First-principles data

[harmonic transition-state theory on optB88-vdW//rev-vdW-DF2] the reaction MoO2I2* + H* → MoO2I* + HI* on Mo(321) precovered with 10.8 H per nm², 1.11 nm² cell (remark: the same calculation in rev-vdW-DF2 missed its lab check on clean surfaces' barriers; the layer rearranges into a higher form than its reference, and a lower one may exist; it may split as it lands; the path's real top is probably higher; only an estimate, as no saddle converged; may be too fast, as any rise to the separated fragments isn't counted): log10 of the forward rate constant in s⁻¹ at 200 °C, per site at unit coverages = -9.6, log10 of the forward rate constant in s⁻¹ at 300 °C, per site at unit coverages = -5.5, log10 of the forward rate constant in s⁻¹ at 400 °C, per site at unit coverages = -2.6
[harmonic transition-state theory on rev-vdW-DF2] RuCl2(CO)3(a) → RuCl2(CO)2(a) + CO(a) on Al-terminated RuAl(100) with 5.6 adsorbed CH3 per nm², 1.07 nm² cell (remark: this method missed its lab check on clean surfaces' barriers; the layer rearranges into a higher form than its reference, and a lower one may exist; may be too fast, as any rise to the separated fragments isn't counted): log₁₀ of the forward rate constant kf (s⁻¹) at 200 °C = 3.0, log₁₀ of the forward rate constant kf (s⁻¹) at 300 °C = 5.0, log₁₀ of the forward rate constant kf (s⁻¹) at 400 °C = 6.3